Computed values

crystal	space group	theory	thin-film extinction coefficient (k) at λ = 365 nm	film refractive index at 365 nm
cubic SrVO$_{3}$	-	r²SCAN+U, with independent particles	0.77	2.17
monoclinic NbTe$_{2}$	C2/m, No. 12	r²SCAN, with independent particles	2.00	2.95
IrVO$_{5}$	C2/c, No. 15	r²SCAN+U, with independent particles	1.32	2.39
Hf$_{3}$AlN	Cmcm, No. 63	r²SCAN, with independent particles	2.19	2.53